Within PBEsol+DMFT, the (11-20) face of NbAu2 [P6/mmm] (4.6 Å slab) is found to have a highest long-lived on-site d-electron moment in the paramagnetic (PM) phase of 0.389 Bohr magnetons, a largest instantaneous d-shell magnetic moment of 1.826 Bohr magnetons and a quasiparticle mass enhancement of 1.208.

Au_Ni (site 3 of 3) in Co4PtNi3 [Pmma] (substituted fraction x = 1/12) was studied in r²SCAN, where its cell length a equals 8.256 Å, its cell parameter along the b axis equals 5.031 Å, its cell length c equals 4.472 Å, its average distance from the impurity site to the 12 nearest atoms equals 2.628 Å and its volumetric strain based on volume per atom equals 2.123 %.

La4PtCu3 [Pmm2] was studied in r²SCAN+rVV10, where its electronic density of states near the Fermi level (within about 0.4 eV) equals 0.860 states/eV per atom.

Pt_i⁰ in Y4PtGa3 [P1] (32-atom supercell, referenced to the pure elements) was studied in HSE06 (remark: doubtful: it includes the strain energy of another functional's geometry), where its energy of formation equals 0.0 eV.